According to r²SCANh, Pb7S2Te5 [P-1] has a calculated max. energy gap near EF of 1.248 eV and a calculated energy gap between occupied and unoccupied states of 1.248 eV.